{"formula": "aqueous [MoO2(C6H5O)(OH)(H2O)2] complex", "case": "distorted octahedral, singlet, ligand bound by 1 phenolic O; ligand, in any protonation state: phenolate", "xc": "ωB97M-V/SMD//B3LYP-D4 with no outer waters", "IAO net charge q(Mo) [e]": 1.87, "intrinsic atomic orbital charge on the phenolate ligand [e]": -0.46, "average oxo ligand charge (IAO) [e]": -0.62, "IAO partial charge of the OH ligand [e]": -0.42, "average intrinsic atomic orbital (IAO) charge per coordinated water molecule [e]": 0.12, "max q_IAO(H) [e]": 0.431}
{"formula": "aqueous [MoO3(C2H3O2)]⁻", "case": "tetrahedral, singlet, ligand bound by 1 carboxyl O; ligand, in any protonation state: acetate", "xc": "ωB97M-V/SMD//B3LYP-D4 with no outer waters", "IAO net charge q(Mo) [e]": 1.86, "intrinsic atomic orbital charge on the acetate ligand [e]": -0.56, "average oxo ligand charge (IAO) [e]": -0.77}
{"formula": "aqueous [Mo(NH2OH)(H2O)5]³⁺", "case": "octahedral, quartet, ligand bound by 1 O on N, protonated at amine N; ligand, in any protonation state: hydroxylamine", "xc": "ωB97M-V/SMD//B3LYP-D4 with no outer waters", "IAO net charge q(Mo) [e]": 1.56, "IAO fragment charge of the NH2OH ligand [e]": 0.35, "average intrinsic atomic orbital (IAO) charge per coordinated water molecule [e]": 0.22, "max q_IAO(H) [e]": 0.453, "spin density condensed to the molybdenum atom": 2.86}
{"formula": "[MoO2(PO4)(OH)(H2O)]2− in water", "case": "distorted octahedral, singlet, ligand bound by 2 phosphoryl O; ligand, in any protonation state: phosphate", "xc": "ωB97M-V/SMD//B3LYP-D4 with no outer waters", "IAO net charge q(Mo) [e]": 1.86, "IAO fragment charge of the PO4 ligand [e]": -2.14, "IAO partial charge of the OH ligand [e]": -0.42, "average oxo ligand charge (IAO) [e]": -0.66, "sum of IAO atomic charges over the coordinated water molecule [e]": 0.02, "max q_IAO(H) [e]": 0.414}